DFT results

We ran transition-state theory on ωB97M-V//r²SCAN+rVV10 on the reaction SiH2Cl* + H* → SiH2* + HCl(g) (elimination from an adsorbed fragment; the group's Cl leaves with the other site's H, and its Si atom bonds to that site) at neighbouring atoms of two dimers in one row (Si-SiH2Cl and Si-H) on H/Si(001)-(2×1), H-covered everywhere but the reaction site (surface supercell of 2.36 nm²) (remark: not checked against measurements) and found that its log10 of the rate constant of crossing the barrier in s⁻¹ (from the start of the path, 400 °C) is -10.2, its log10 of the rate constant of crossing the barrier in s⁻¹ (from the start of the path, 600 °C) is -4.8, its log10 of the rate constant of crossing the barrier in s⁻¹ (from the start of the path, 800 °C) is -1.4 and its log10 of the rate constant of crossing the barrier in s⁻¹ (from the start of the path, 1000 °C) is 1.0.

We ran transition-state theory on HSE06-D3(BJ)//r²SCAN+rVV10 on the reaction H* + H* → H2(g) (recombinative desorption) at an adatom and the nearest rest atom (Si-H and Ge-H) on otherwise bare Si(111) (2×2) adatom surface (surface supercell of 1.54 nm²) (remark: r2SCAN+rVV10 missed its lab check on barriers) and found that its log10 of the rate constant of crossing the barrier in s⁻¹ (400 °C) is -1.9, its log10 of the rate constant of crossing the barrier in s⁻¹ (600 °C) is 1.7, its log10 of the rate constant of crossing the barrier in s⁻¹ (800 °C) is 3.9 and its log10 of the rate constant of crossing the barrier in s⁻¹ (1000 °C) is 5.4.

When the reaction O-GaMe2* + O3 → O-GaMe(CH2-OOOH)* (oxidant's insertion; following O-H* + GaMe3 → O-GaMe2* + CH4; the grafted Ga is bonded to one O and one OH of the surface) on α-cristobalite SiO2(101) terminated by 4.9 non-geminal single silanol groups per nm² (surface supercell of 1.63 nm²) is calculated with transition-state theory on r²SCAN+rVV10 (remark: not checked against measurements; an electron probably moves on adsorption; one determinant describes ozone poorly; the surface has already gained unpaired spins), the log10 of the rate constant of crossing the barrier in s⁻¹ (from the adsorbed state, 100 °C) is 2.5, the log10 of the rate constant of crossing the barrier in s⁻¹ (from the adsorbed state, 200 °C) is 4.5, the log10 of the rate constant of crossing the barrier in s⁻¹ (from the adsorbed state, 300 °C) is 5.8 and the log10 of the rate constant of crossing the barrier in s⁻¹ (from the adsorbed state, 400 °C) is 6.7.